Simulation summary

Task: estimate the DFT-PBEsol result for Bi2CdSr2 (No. 36).
Answer: lowest optical phonon frequency at Γ (imaginary shown as negative) 38.84 cm-1